Calculated properties

Within DFT-PBEsol, a L12 Pt3Ag(311) slab (5.9 Å thick layer) is found to have a work function of 5.18 eV.
a RuPt(10-11) slab (R-3m, no. 166) (7.0 Å thick layer) was studied in r2SCAN+SOC, where its work function equals 5.30 eV.
Within DFT-r2SCAN, a CoV(110) slab (Pm-3m, no. 221) (12.1 Å thick layer) (remark: doubtful) is found to have a work function of 4.39 eV.
a Pt4NiCu4(001) slab (I4/mmm, no. 139) (7.3 Å thick layer) was studied in DFT-HSE06, where its work function equals 5.00 eV.
A neutral Se monovacancy (V_Se) (site 1 of 4) in a sheet of Pt3Se4Te2 (supercell size: 27 atoms) was studied in DFT-r2SCAN (remark: doubtful), where its work function equals 4.80 eV.
Within DFT (LDA), a (0001) film of HfSi2 (about 11 Å thick) is found to have a work function of 3.97 eV.
Within DFT-HSE06, a FePt2(001) slab (I41/amd, no. 141) (17.2 Å thick layer) (remark: doubtful: the cells may be in different spin or electronic states, so their differences needn't come from the stated change) is found to have a work function of 4.91 eV.
Within DFT-PBEsol, a Gd2CoAl4Ge2(100) slab (I4/mmm, no. 139) (8.2 Å thick layer) is found to have a work function of 3.93 eV.
a CoPdNi2(11-20) slab (P3m1, no. 156) (6.4 Å thick layer) was studied in DFT-HSE06 (remark: doubtful: the run may have ended in a false, metastable or unconverged electronic or spin state), where its work function equals 4.21 eV.
Within BEEF-vdW, an AgSn4Se5(110) slab (I4/m, no. 87) (13.0 Å thick layer) is found to have a work function of 4.72 eV.
Within DFT-r2SCAN, a Rh2NiAl(110) slab (Fm-3m, no. 225) (6.2 Å thick layer) is found to have a work function of 4.83 eV.
Within r2SCAN+rVV10, a CoNi3Cu2(110) slab (P4mm, no. 99) (5.2 Å thick layer) is found to have a work function of 4.73 eV.
Within DFT-r2SCAN, a Mg3ZnIn2(110) slab (P4/mmm, no. 123) (4.4 Å thick layer) is found to have a work function of 3.79 eV.
The (100) surface of YbCuSb2 (P4/nmm) (12.9 Å film) was studied in DFT-r2SCAN, where its work function equals 4.17 eV.
Within DFT-HSE06, a slab cut parallel to the (100) plane of Au8Ag3 (thickness ≈ 13 Å, indexed as {510} in the underlying cubic cell, Hg substituted for the outermost Au) is found to have a work function of 4.50 eV.
Within DFT-PBEsol, a Sr2Pd2Ag(100) slab (P4/mbm, no. 127) (14.8 Å thick layer) is found to have a work function of 2.49 eV.
Within DFT-PBEsol, a TiNi2Si6(10-10) slab (P-3m1, no. 164) (9.6 Å thick layer) is found to have a work function of 4.87 eV.
A slab cut parallel to the (001) plane of V2W5 (approx. thickness: 14 Å, orientation: {310} (parent cubic basis)) was studied in SCAN+rVV10, where its work function equals 4.02 eV.
In experiments on Cr (Im-3m), the work function is 4.6 eV (average value). a bcc Cr(311) slab (6.4 Å thick layer) was studied in HLE17, where its work function equals 4.32 eV.
Within DFT-r2SCAN, the (100) surface of SrNiGeN (P4/nmm) (5.6 Å film) is found to have a work function of 3.25 eV.
a Pd6NiIn5(001) slab (Immm, no. 71) (12.9 Å thick layer) was studied in DFT-HSE06, where its work function equals 4.35 eV.
a ZrTiN(001) slab (C2/m, no. 12) (4.9 Å thick layer) was studied in r2SCAN+SOC, where its work function equals 3.84 eV.
Within DFT-HSE06, a HfTi2N2(100) slab (Immm, no. 71) (6.2 Å thick layer) is found to have a work function of 3.08 eV.
a MgY3Pd2CuAl2(010) slab (Amm2, no. 38) (6.2 Å thick layer) was studied in DFT-HSE06, where its work function equals 2.81 eV.